Q: What does r²SCAN+rVV10 shifted to the HSE06 gap give for Rb3BiSc2Se6 (C2/m)?
A: The onset of direct absorption at 1 per μm is 3.20 eV, the computed onset above band gap is 0.34 eV, the onset of direct absorption at 10 per μm is 3.24 eV, the direct absorption at 589 nm is 0.00 per μm and the efficiency of an ideal solar cell 0.5 μm thick by direct absorption is 2.5 %.

Q: What does DFT-r2SCAN give for AmLiCl4 (I41/a)?
A: The field gradient Vzz (Li) is 0.068 ×10²¹ V/m², the field gradient's asymmetry (Li) is 0.00, the quadrupole coupling size (Li) is 0.066 MHz, the highest NQR line (Li) is 0.033 MHz, the field gradient Vzz (Cl) is -6.09 ×10²¹ V/m² and the field gradient's asymmetry (Cl) is 0.37.

Q: What does DFT-r2SCAN give for WTiB (Cmcm)?
A: The states at the Fermi level is 0.45 per eV per atom.

Q: What does DFT-r2SCAN give for ZnZr2Mg (P4mm)?
A: The interband ε2 (0.5 eV) is 46, the interband ε2 (0.75 eV) is 51, the interband ε2 (1 eV) is 41, the interband ε2 (1.25 eV) is 36, the interband ε2 (1.5 eV) is 33 and the interband ε2 (2 eV) is 23.

Task: estimate the DFT-r2SCAN result for Pt3RhSc4 (P4/mmm).
Answer: absorption of a small sphere in water (400 to 700 nm) 30 μm²/μm³ and absorption of a small sphere in water (700 to 1350 nm) 5.7 μm²/μm³

Task: estimate the DFT-r2SCAN result for SnPtNd (Pnma).
Answer: field gradient Vzz (Sn) 9.42 ×10²¹ V/m² and field gradient's asymmetry (Sn) 0.11

Q: What does DFT-r2SCAN give for Zn4Pt15Fe (P4/mmm)?
A: The computed band gap is 0.00 eV.

Q: What does DFT-HSE06 give for C11H16N2O2S (P-1)?
A: The computed least direct gap is 4.36 eV and the computed band gap with spin-orbit coupling is 4.29 eV.